DFT results

Within r2SCAN+U, rhombohedral InO12P3Ti2 [R-3c] is found to have an absolute value of eQV_zz/h at the titanium nucleus of 6.04 MHz, a highest zero-field quadrupole resonance frequency of the Ti nuclei of 1.29 MHz, a V_zz(P) of -0.62 ×10²¹ V/m² and a P quadrupolar asymmetry parameter η_Q of 0.91.
tetragonal Bi2GaLa7N2 [I4/mmm] was studied in r2SCAN+rVV10, where its absolute value of eQV_zz/h at the bismuth nucleus equals 133 MHz, its highest zero-field quadrupole resonance frequency of the Bi nuclei equals 22.2 MHz, its V_zz(N) equals 0.43 ×10²¹ V/m², its N quadrupolar asymmetry parameter η_Q equals 0.00, its absolute value of eQV_zz/h at the nitrogen nucleus equals 0.211 MHz and its highest zero-field quadrupole resonance frequency of the N nuclei equals 0.158 MHz.
monoclinic Ca2CrO6Sc [P21/c] was studied in r2SCAN+U, where its absolute value of eQV_zz/h at the scandium nucleus equals 14.7 MHz, its highest zero-field quadrupole resonance frequency of the Sc nuclei equals 3.13 MHz, its V_zz(Cr) equals 7.01 ×10²¹ V/m², its Cr quadrupolar asymmetry parameter η_Q equals 0.31, its absolute value of eQV_zz/h at the chromium nucleus equals 25.4 MHz and its highest zero-field quadrupole resonance frequency of the Cr nuclei equals 12.9 MHz.
Ti8In2Sb [C2/m] was studied in r2SCAN meta-GGA, where its absolute value of eQV_zz/h at the antimony nucleus equals 57.7 MHz and its highest zero-field quadrupole resonance frequency of the Sb nuclei equals 16.0 MHz.
Within r2SCAN+rVV10, tetragonal BiBr6Cs2Ga [I4/m] is found to have an absolute value of eQV_zz/h at the bismuth nucleus of 3.98 MHz, a highest zero-field quadrupole resonance frequency of the Bi nuclei of 0.663 MHz, a V_zz(Ga) of 0.21 ×10²¹ V/m², a Ga quadrupolar asymmetry parameter η_Q of 0.00, an absolute value of eQV_zz/h at the gallium nucleus of 0.868 MHz and a highest zero-field quadrupole resonance frequency of the Ga nuclei of 0.434 MHz.
Within r2SCAN meta-GGA, tetragonal Hf2NScZn [P4/mmm] is found to have an absolute value of eQV_zz/h at the hafnium nucleus of 3445 MHz, a highest zero-field quadrupole resonance frequency of the Hf nuclei of 731 MHz, a V_zz(Zn) of -0.27 ×10²¹ V/m², a Zn quadrupolar asymmetry parameter η_Q of 0.00, an absolute value of eQV_zz/h at the zinc nucleus of 0.783 MHz and a highest zero-field quadrupole resonance frequency of the Zn nuclei of 0.235 MHz.
triclinic MgNb4O12V [P1] was studied in r2SCAN+U, where its absolute value of eQV_zz/h at the vanadium nucleus equals 3.03 MHz and its highest zero-field quadrupole resonance frequency of the V nuclei equals 0.642 MHz.
orthorhombic Ca5Mg2Ni2 [Cmce] was studied in r2SCAN meta-GGA, where its absolute value of eQV_zz/h at the nickel nucleus equals 2.83 MHz and its highest zero-field quadrupole resonance frequency of the Ni nuclei equals 1.42 MHz.
tetragonal La2Ni4SbSn3 [P-4m2] was studied in r2SCAN meta-GGA, where its absolute value of eQV_zz/h at the antimony nucleus equals 230 MHz and its highest zero-field quadrupole resonance frequency of the Sb nuclei equals 68.9 MHz.
BaPt3AuGa [P-6m2] was studied in r2SCAN meta-GGA, where its absolute value of eQV_zz/h at the gallium nucleus equals 41.1 MHz and its highest zero-field quadrupole resonance frequency of the Ga nuclei equals 20.5 MHz.
KHg2-type Al2Sr was studied in r2SCAN meta-GGA, where its absolute value of eQV_zz/h at the aluminum nucleus equals 1.85 MHz and its highest zero-field quadrupole resonance frequency of the Al nuclei equals 0.493 MHz.
Within r2SCAN+rVV10, La4Bi2O [I4/mmm] is found to have an absolute value of eQV_zz/h at the oxygen nucleus of 3.82 MHz and a highest zero-field quadrupole resonance frequency of the O nuclei of 1.14 MHz.
Within r2SCAN meta-GGA, Na5LuMo4O16 [I41/a] is found to have an absolute value of eQV_zz/h at the molybdenum nucleus of 3.99 MHz and a highest zero-field quadrupole resonance frequency of the Mo nuclei of 1.19 MHz.
Zr2MoIn [P4/mmm] was studied in r2SCAN meta-GGA, where its absolute value of eQV_zz/h at the molybdenum nucleus equals 4.69 MHz, its highest zero-field quadrupole resonance frequency of the Mo nuclei equals 1.41 MHz, its V_zz(In) equals -5.29 ×10²¹ V/m², its In quadrupolar asymmetry parameter η_Q equals 0.00, its absolute value of eQV_zz/h at the indium nucleus equals 98.7 MHz and its highest zero-field quadrupole resonance frequency of the In nuclei equals 16.5 MHz.
rhombohedral AuLaPdZn [R3m] was studied in r2SCAN meta-GGA, where its absolute value of eQV_zz/h at the palladium nucleus equals 140 MHz, its highest zero-field quadrupole resonance frequency of the Pd nuclei equals 41.9 MHz, its V_zz(Zn) equals 7.50 ×10²¹ V/m², its Zn quadrupolar asymmetry parameter η_Q equals 0.00, its absolute value of eQV_zz/h at the zinc nucleus equals 22.1 MHz and its highest zero-field quadrupole resonance frequency of the Zn nuclei equals 6.64 MHz.
Within r2SCAN meta-GGA, tetragonal CoNiTa4 [P4/mcc] is found to have an absolute value of eQV_zz/h at the cobalt nucleus of 8.19 MHz, a highest zero-field quadrupole resonance frequency of the Co nuclei of 1.75 MHz, a V_zz(Ni) of 3.77 ×10²¹ V/m², a Ni quadrupolar asymmetry parameter η_Q of 0.00, an absolute value of eQV_zz/h at the nickel nucleus of 14.8 MHz and a highest zero-field quadrupole resonance frequency of the Ni nuclei of 7.38 MHz.